MgZn4O5 [Immm] by MACE-MPA-0+D3(BJ) (machine-learned potential) (remark: without LO-TO splitting) -> top zone-centre optical mode 532 cm-1